Computed values

Compound  Space group  Functional  avg. distance from W to its 12 NNs [Å]
Mo2WRh5  Amm2  DFT (r2SCAN)  2.722
MoW3Ir2Ni2  Fmm2  DFT (r2SCAN)  2.708
MoWIrNi  Fmmm  DFT (r2SCAN)  2.706